| Compound | Space group | Theory | Result | measured |
|---|---|---|---|---|
| MgFe2O4 | Imma | optB88-vdW | energy of formation -1.96 eV per atom | MgFe2O4 (Fd-3m): formation enthalpy -341.4 kcal/mol (298 K) |
| layered perovskite strontium pyroniobate | Cmc2_1 | revPBE+D3 | static permittivity 53.0 | static permittivity 42 (at 100 kHz) |